[r2SCAN] W2RhCo (space group #139): resistivity at 300 K = 7.7 μΩ cm
[r2SCAN] BaLuPd2Ga2 (space group #164): resistivity at 300 K = 39.2 μΩ cm
[r2SCAN] Ti2TaAl (space group Fm-3m): resistivity at 300 K = 39.7 μΩ cm
[PBEsol] TaZrV2N4 (space group Pmm2): resistivity at 300 K = 34.5 μΩ cm
[r2SCAN] YPt3P (space group #99): resistivity at 300 K = 32.2 μΩ cm
[r2SCAN] TiMoCu (space group #129), under biaxial strain of -1.5% in the (100) plane: resistivity at 300 K = 12.1 μΩ cm
[r2SCAN] 211 MAX phase V2AlC: resistivity at 300 K = 18.8 μΩ cm [expt.: resistivity = 25 μΩ cm (211 MAX phase, 300 K)]
[PBEsol] MgIr2In (space group #225): resistivity at 300 K = 3.4 μΩ cm